DFT (PBEsol) run on NbTiCr2N4 (#8) finished: density of states within about 0.4 eV of the Fermi level = 0.425 states/eV per atom
HSEsol+SOC run on Sc2Y3SiTe5 (#12), (010) plane strained biaxially by -1.6% finished: density of states within about 0.4 eV of the Fermi level = 0.239 states/eV per atom
DFT (PBEsol) run on SnCo4Nb8Sb3 (#8), -3.6% (100) biaxial strain, out-of-plane dimension fixed finished: density of states within about 0.4 eV of the Fermi level = 0.888 states/eV per atom, energy relative to the unstrained cell = 54.34 meV/atom, mean in-plane stress, positive in tension = -15.36 GPa
DFT (r2SCAN) run on Ti3HfN2 (#74), fixed Ti3VN2 cell finished: density of states within about 0.4 eV of the Fermi level = 0.415 states/eV per atom
optB88-vdW run on ReMoW2Se8 (#44), (010) plane strained biaxially by +1% finished: density of states within about 0.4 eV of the Fermi level = 0.252 states/eV per atom
DFT (PBEsol) run on Au3V (#221), all spins aligned parallel finished: density of states within about 0.4 eV of the Fermi level = 0.998 states/eV per atom, spin polarisation near the Fermi level = 52.39 %, largest spin moment on one atom = 2.503 μB
hybrid DFT (HSE06) run on VTi2Si3C6 (P3m1), at 4 GPa finished: density of states within about 0.4 eV of the Fermi level = 0.178 states/eV per atom
DFT (PBEsol) run on In12C2P3N (#1), +2.4% (001) biaxial strain, out-of-plane dimension fixed finished: density of states within about 0.4 eV of the Fermi level = 0.284 states/eV per atom, energy relative to the unstrained cell = 9.387 meV/atom, mean in-plane stress, positive in tension = 2.918 GPa
DFT (r2SCAN) run on Ag3CrTe4 (#44) finished: density of states within about 0.4 eV of the Fermi level = 0.534 states/eV per atom, spin polarisation near the Fermi level = 29.42 %, largest spin moment on one atom = 3.292 μB, energy relative to the P-43m order = 4.922 meV/atom
DFT (r2SCAN) run on Zr2Cr2CN3 (Imm2), spins ferromagnetic finished: density of states within about 0.4 eV of the Fermi level = 0.418 states/eV per atom, spin polarisation near the Fermi level = 35.86 %, largest spin moment on one atom = 1.450 μB
DFT (r2SCAN) run on NbMoAs4 (P2/m) finished: density of states within about 0.4 eV of the Fermi level = 0.337 states/eV per atom
BEEF-vdW run on Zr3GeP (Cmcm) finished: density of states within about 0.4 eV of the Fermi level = 0.623 states/eV per atom
vdW-DF-cx run on Ta2WN3 (P3), -4.5% biaxial strain in the (0001) plane, other dimensions held finished: density of states within about 0.4 eV of the Fermi level = 0.374 states/eV per atom
DFT (r2SCAN) run on lanthanum nickel borocarbide (#139), fixed UNi2B2C cell finished: density of states within about 0.4 eV of the Fermi level = 0.389 states/eV per atom
DFT (r2SCAN) run on V3TaB4 (#6) finished: density of states within about 0.4 eV of the Fermi level = 0.293 states/eV per atom, energy relative to the Cm order = -5.110 meV/atom
DFT-LDA run on MoNb3Se2Te6 (#156), -1.5% strain along the [1-100] axis, no transverse cell relaxation finished: density of states within about 0.4 eV of the Fermi level = 0.682 states/eV per atom
hybrid DFT (HSE06) run on WMoTa2Si2C6 (#8), (001) plane strained biaxially by +1.2% finished: density of states within about 0.4 eV of the Fermi level = 0.266 states/eV per atom, energy relative to the unstrained cell = 4.254 meV/atom, mean in-plane stress, positive in tension = 4.552 GPa
DFT (PBEsol) run on hexagonal NiMg2 (#180), sheared by +2.25% between the [11-20] and [1-100] axes finished: density of states within about 0.4 eV of the Fermi level = 0.500 states/eV per atom, energy relative to the unstrained cell = 1.073 meV/atom, shear stress = 0.919 GPa
DFT (r2SCAN) run on In2SnGeGa2Te6 (Amm2) finished: density of states within about 0.4 eV of the Fermi level = 0.387 states/eV per atom
DFT (PBEsol) run on ZnCo3Mn5Nb3 (#156), uniaxial strain ε = +0.75% along [0001] finished: density of states within about 0.4 eV of the Fermi level = 1.174 states/eV per atom, spin polarisation near the Fermi level = -3.55 %, largest spin moment on one atom = 0.703 μB, energy relative to the unstrained cell = 0.563 meV/atom, uniaxial stress, positive in tension = 2.104 GPa
PBEsol+D4 run on CeAs5 (#11) finished: density of states within about 0.4 eV of the Fermi level = 1.620 states/eV per atom, spin polarisation near the Fermi level = 33.88 %, largest spin moment on one atom = 0.395 μB
EV93 run on BiSb3Te6 (#12), C2/m ordered phase, 47% dissimilar pairs finished: density of states within about 0.4 eV of the Fermi level = 0.591 states/eV per atom
DFT (r2SCAN) run on Sc4PAsBi2 (#10), P2/m ordered phase, 46% dissimilar pairs finished: density of states within about 0.4 eV of the Fermi level = 0.258 states/eV per atom
TM run on Y2LaCaTe4 (#74), Imma ordered phase, 62% dissimilar pairs finished: density of states within about 0.4 eV of the Fermi level = 0.525 states/eV per atom, energy relative to the P2/m order = 19.90 meV/atom